DFT results

Task: estimate the HSE06 result for Yb on Si's site in amorphous Si3N4 (remark: this method failed its lab check in oxides; a learned potential made the glass).
Answer: standard deviation over sites of the transition level above valence band (0/-1) 0.36 eV and standard deviation over sites of the transition level above valence band (-1/-2) 0.46 eV